First-principles data

formula, symmetry, system, functional, result
Sc4SeTe2, R-3m, -1% biaxial strain in the (11-20) plane, PBEsol, (11-20) out-of-plane strain 0.800 %
ZrCrSi4C6, No. 25, -, PBEsol, formation energy per atom -0.01 eV atom⁻¹